Simulation summary

- H-Si(110) surface with each top Si atom singly terminated, etch step F2(g) → F (on a further Si and its neighbour Si) + F (on the site's own Si), with the surface's Si-Si parted (the first reaction of F2 near the Si-Si chain bond of (*Si)(*SiH)SiF2; once the site has reacted with 1 HF), lateral cell size: 1.25 nm²: r2SCAN+rVV10 (remark: its k-points omit Γ, so the gap may be too wide) highest occupied level of the slab (before the step, relative to vacuum) -5.50 eV, lowest unoccupied level of the slab (before the step, relative to vacuum) -3.45 eV
- wurtzite gallium nitride, scandium–lithium complex (ScGa–LiGa), charge -1, spin 1/2, about C1 symmetry, nucleus: Ga with 4 N at 1.92 to 1.95 Å, 1.95 Å from the atom with the most spin: r2SCAN on HSE06 geometries quadrupole coupling eQVzz/h of ⁶⁹Ga 12.1 MHz, net spin on the atom (in its Voronoi cell) -0.005 electrons
- the reaction Rh(CH2CHCHCH2)(Cp)* → Rh(CH2CHCHCH)(Cp)* + H* on Rh(111) precovered with 5.7 NH per nm², 1.57 nm² cell: rev-vdW-DF2 (remark: this method missed its lab check on clean surfaces' barriers; an adsorbate's ring lies on the surface, and has nearly left its metal; an adsorbed state may be short-lived) activation barrier from the adsorbed reactant 0.84 eV
- wurtzite AlN containing 33.3 at.% yttrium relative to total cations, (0001) film, 0% biaxial strain, one Al₃₂Y₁₆N₄₈ SQS, lowest-barrier unconstrained switching path found, 48 f.u.: r2SCAN+rVV10 (remark: not checked against measurements) switching barrier 27.7 meV per formula unit
- gaseous Sb(SH)2, name: bis(sulfanyl)antimony: binary-encounter-Bethe (BEB) theory on G0W0 levels//ωB97X-D3(BJ) (remark: not checked against measurements) electron energy at the peak of the ionization cross section 55 eV
- the reaction SiH3N(CH3)2* → N(CH3)2* + SiH3* on Si-terminated IrSi(011) (axes b < a < c) precovered with 7.6 Cl per nm², 1.57 nm² cell: RPBE//rev-vdW-DF2 (remark: the layer rearranges into a higher form than its reference, and a lower one may exist) energy of the transition state relative to the gas-phase reactant 3.78 eV
- fluorinated (001) surface of monoclinic HfO₂ with a bridging F coverage of 7.6 nm⁻², C atom (bonded to O and Mo; one of 6 alike) of intact adsorbed Mo(CO)6, 0.95 nm⁻² coverage: r2SCAN ΔSCF on r2SCAN+rVV10 geometries (remark: not checked against measurements; one of several forms of this termination; the surface is metastable, as it has a lower form) core-level C 1s binding-energy shift (relative to C bonded to O and Mo in gaseous hexacarbonylmolybdenum) 0.18 eV, initial-state part of the C 1s shift (relative to C bonded to O and Mo in gaseous hexacarbonylmolybdenum) 1.03 eV, final-state (screening) part of the C 1s shift (relative to C bonded to O and Mo in gaseous hexacarbonylmolybdenum) -0.85 eV
- amorphous phase of In-Ga-Zn-O with 4:1:1 cation stoichiometry, O atom (bonded to 2 In and 1 Ga; 2.85 Å from the defect) at an O vacancy holding two H (charge +2; as one H on metal and a hydroxyl; the missing O was bonded to 3 In and 1 Zn; nearest metals In at 2.1 Å, In at 2.3 Å, Zn at 2.3 Å, In at 2.6 Å and Ga at 3.3 Å): DFT (r2SCAN) (remark: such values missed their lab check; a learned potential made the glass) quadrupole coupling C_Q of ¹⁷O 3.06 MHz, field-gradient asymmetry η 0.51
- zinc-blende InP (space group F-43m), C on P's site next to C on P's site, charge +1, spin 1/2, about Cs symmetry, nucleus: P with 4 In at 2.55 to 2.57 Å, 2.55 Å from the atom with the most spin, mean of 2 alike: DD-PBE0 on HSE06 geometries (remark: this charge is never the stable one; the isotropic part lacks core polarization) isotropic ³¹P hyperfine coupling a 74.2 MHz, axial ³¹P hyperfine coupling b (A∥ = a + 2b) 12.9 MHz
- amorphous phase of In-Ga-Zn-O with 1:1:4 cation stoichiometry, O atom (bonded to 1 In and 3 Zn at 1.95 to 2.13 Å), undefected host, quenched structure no. 6: DFT (r2SCAN) (remark: such values missed their lab check; a learned potential made the glass) quadrupole coupling C_Q of ¹⁷O -3.46 MHz, field-gradient asymmetry η 0.41
- a-Ga-Zn-O (cation ratio Ga:Zn = 1:5), Ga atom (bonded to 4 O; 3.20 Å from the defect) at an O vacancy holding two H (charge +2; as one H on metal and a hydroxyl; the missing O was bonded to 1 Ga and 3 Zn; nearest metals Ga at 1.8 Å, Zn at 1.9 Å, Zn at 2.5 Å, Ga at 3.2 Å and Zn at 3.2 Å): LAK on r2SCAN geometries (remark: such values missed their lab check; a learned potential made the glass) quadrupole coupling C_Q of ⁷¹Ga 25.8 MHz
- homogeneous gas reaction in which ReCl₅ and BH₃ swap ligands to yield ReHCl₄ and BH₂Cl: PBE0-D3(BJ)//ωB97X-D3(BJ) (remark: not checked against measurements; strong spin-orbit coupling is left out) reaction enthalpy at 298 K -39.8 kJ/mol
- cubic aluminum arsenide (AlAs) (space group F4̄3m), Cu in an interstitial site at the Al core of the perfect 60° dislocation, Burgers vector 1/2⟨110⟩, line along ⟨110⟩, glide plane (111), core structure: glide set, with a 5/7 ring and a single period, one defect per 16.1 Å of line: dielectric-dependent r2SCAN hybrid on r2SCAN geometries (remark: the same calculation in r2SCAN missed its lab check in Si; includes the potential of a charged line, which depends on the cell) binding energy to the dislocation (positive if they attract, Fermi level at mid-gap, charge -1 at the core and +1 in the bulk) 0.55 eV
- cubic hafnium nitride (HfN) (space group Fm3̄m), freestanding 0.9 nm (100) film, thickness of 4 atomic planes: RPBE on rescaled r2SCAN geometries density of states at the Fermi level 0.477 states/(eV atom)
- amorphous Al₂O₃ film on bixbyite-phase In₂O₃(001), O atom (bonded to 1 W at 1.77 Å and 1 In at 2.19 Å with an angle of 147°; bonded to the added W; 0.6 Å into the bixbyite In2O3 from the interface) at W on In's site with added H (charge +3; spin moment 1 μB; at the interface) in a stack: r2SCAN ΔSCF on HSE06 geometries (remark: atoms' shifts narrowly missed their lab check; one small model of the interface; the mean of any spin-split line; includes a wider rearrangement of the stack) core-level O 1s binding-energy shift (relative to the same atom without the defect) 1.96 eV
- the gas-phase dissociative electron attachment e⁻ + SiF4(NHMe2) → SiF4⁻ + HNMe2: CCSD(T)//ωB97X-D3(BJ) (remark: not checked against measurements) thermochemical threshold energy at 0 K 1.02 eV
- amorphous Al2O3 on amorphous InGaZnO4, O atom (bonded to 3 Al at 1.75 to 1.84 Å; 3.0 Å from the defect's centre; 2.8 Å into the amorphous Al2O3 from the interface) at an O vacancy with 2 N in place of 2 O beside it (charge +6; 0.1 Å into the amorphous Al2O3 from the interface) in a stack: hybrid DFT (HSE06) (remark: one small model of the interface; includes a wider rearrangement of the stack; an unsure alignment; atoms move off their sites) intrinsic-atomic-orbital (IAO) charge of O (ground state) -0.88 e
- bare Pd(111) surface, surface Pd atom (bonded to 9 Pd, and to N of the adsorbate; 0.1 Å above the adsorbate-free surface's top heavy atom) beside reacted SiH(NMe2)3 (split into C6H18N3Si (on Pd) and H (on Pd)), 0.95 nm⁻² coverage: r2SCAN on r2SCAN+rVV10 geometries (remark: other products may be lower) Bader charge of Pd (ground state) 0.08 e, Bader charge of Pd (with the core hole, counting its charge) 0.24 e
- monoclinic YAl₃N₄ (space group Cm), potassium in an interstitial position (Kᵢ), alloy with an ordered atomic arrangement: DFT (r2SCAN) (remark: this charge state isn't settled) distance from the K atom to its nearest neighbour, N (charge 0) 2.42 Å
- α-cristobalite SiO2(101) with 4.9 single silanols per nm², reaction O-AlMe2* + H2 → O-AlHMe* + CH4 (co-reactant's ligand exchange; following O-H* + AlMe3 → O-AlMe2* + CH4; the grafted Al is bonded to one O and one OH of the surface), 1.63 nm² cell: HSE06-D3(BJ)//r2SCAN+rVV10 (remark: not checked against measurements; includes a rearrangement after desorption) desorption energy of the gaseous product -0.48 eV
- surface reaction Si₂H₆* → SiH₃SiH₂* + H* over CoSi(100) (Co/Si termination) at an acac coverage of 2.6 per nm², 1.56 nm² cell, acac: acetylacetonate: RPBE//rev-vdW-DF2 (remark: the surface itself rearranges; the layer rearranges into a higher form than its reference, and a lower one may exist; it may split as it lands; the reactant is unbound in this method, so this means little) activation barrier from the adsorbed reactant 0.10 eV
- OH adsorbed on Ir(211) with an F precoverage of 12.8 nm⁻², periodic surface cell of 1.09 square nanometres: r2SCAN+rVV10//rev-vdW-DF2 (remark: the same calculation in rev-vdW-DF2 missed its lab check on clean surfaces; the layer rearranges into a higher form than its reference, and a lower one may exist) formation energy (against H2O(g) and H2(g)) -0.22 eV, change in adsorption energy from the clean surface (positive if weaker) 0.60 eV
- copper–ligand dissociation step Cu(P(CH₃)₃)* → Cu* + P(CH₃)₃* on the Al/Cu-terminated θ-CuAl₂(101) slab: RPBE//rev-vdW-DF2 (remark: this method puts whole depositions too far uphill) reaction energy (each species adsorbed separately) 0.29 eV
- tetragonal (P42/nmc) phase of Hf₀.₅Zr₀.₅O₂ doped with Zn on 3.12% of cation sites, with 1.56% of the O sites vacant for charge compensation, epitaxially strained to the (111) plane of the polar phase at +2% biaxial strain, in its own lowest-energy orientation, single Zr₁₆Hf₁₅ZnO₆₃ SQS: r2SCAN+rVV10 (remark: the tetragonal cell is distorted, and is tetragonal only on average) effective coordination number of O 3.2, mean bond length of O 2.133 Å
- single Co adatom on one pseudomorphic layer of Cu grown on Pt(111): transition-state theory on RPBE with r2SCAN+rVV10's prefactor (remark: not checked against measurements; it's partly embedded in the top layer; the added element's arrangement is assumed; the prefactor is assumed, and may be tenfold off; only a scale, as the barrier is under 3 kT) rate per path of exchange with a surface atom (400 °C) 2.3e+11 s⁻¹
- zinc blende gallium phosphide (space group F4̄3m), vacancy–zinc complex (VP–ZnGa), charge state +2: DFT (r2SCAN) Bader charge of P (mean over 3 atoms 2.8 Å from the defect's centre) -0.81 e, Bader charge of Ga (mean over 3 atoms 3.6 Å from the defect's centre) 0.74 e, Bader charge of Ga (mean over 3 atoms 4.0 Å from the defect's centre) 0.81 e, Bader charge of P (mean over 2 atoms 4.1 Å from the defect's centre) -0.78 e, Bader charge of Ga (mean over 3 atoms 4.7 Å from the defect's centre) 0.80 e, Bader charge of P (mean over 3 atoms 5.1 Å from the defect's centre) -0.79 e
- corundum (alumina), ruthenium in an interstitial position (Ruᵢ), charge -1, spin 1/2, about C1 symmetry, nucleus: Al with 4 O at 1.78 to 2.00 Å and 1 Ru at 2.28 Å, 2.28 Å from the atom with the most spin: PBEsol on HSE06 geometries (remark: this charge is never the stable one) quadrupole coupling eQVzz/h of ²⁷Al -10.3 MHz, net spin on the atom (in its Voronoi cell) -0.006 electrons
- pristine Mo(110), band of the in-plane vibration of H bonded to three Mo (the lower in wavenumber of 2 such; one mode per cell) at the reacting site before the step OMe* + H* → MeOH (earlier: MeOH dissociates at a bond to H), slab model with a cell area of 1.1 nm²: DFT-PBEsol (remark: not checked against measurements) infrared intensity (per cell, field normal to the surface) 0.0 km/mol
- Mg6 cluster adsorbed on clean GaAs(110), energetically best mounded or standing shape: r2SCAN+rVV10 shortest Mg-Mg distance within the cluster 2.81 Å, shortest distance to a surface As atom 2.61 Å, net Hirshfeld spin moment on the cluster 0.0 μB, adhesion energy against the free cluster frozen in this shape (positive if bound) 8.16 eV
- GaAl3P4 (space group P-43m), Re on Ga's site, an ordered alloy: hybrid DFT (HSE06) (remark: a charge may not be stable) highest stable charge 2 e
- gaseous SiI(NMe2)3, name: tris(dimethylamino)iodosilane: binary-encounter-Bethe (BEB) theory on G0W0 levels//ωB97X-D3(BJ) (remark: not checked against measurements) total electron-impact ionization cross section at 10 eV 0.994 Å², total electron-impact ionization cross section at 12 eV 2.91 Å², total electron-impact ionization cross section at 15 eV 6.58 Å², total electron-impact ionization cross section at 20 eV 14.2 Å², total electron-impact ionization cross section at 30 eV 25.0 Å², total electron-impact ionization cross section at 50 eV 33.2 Å²
- orthorhombic titanium monosilicide (TiSi) (space group Pnma), rhenium diffusing by the vacancy mechanism, Ti-site substitution plus Ti vacancy, b < c < a cell convention: RPBE on r2SCAN geometries (remark: not checked against measurements; activation energies built on it missed their lab check) migration barrier (along [010]) 3.26 eV, upper bound on the migration barrier (in all three dimensions) 3.48 eV, top of the highest hop in which the guest moves (above the lowest guest-vacancy pair) 3.26 eV